Simulation summary

According to r²SCAN, a nanosheet of VOBr (vanadium(III) oxide bromide) has a largest single-site spin moment (m_max) of 1.534 μ_B.

According to GGA-PBEsol, tetragonal NaFeS₂ (P4₁2₁2) has a largest single-site spin moment (m_max) of 2.750 μ_B.

According to r²SCAN, tetragonal Cs₃CoF₅ (P4/mbm) has a largest single-site spin moment (m_max) of 2.700 μ_B.

At the mBJ level, rhombohedral ordered NiHf₀.₅Ti₀.₅O₃ (R3) (+1.6% biaxial strain in the (0001) plane) shows a largest single-site spin moment (m_max) of 1.802 μ_B.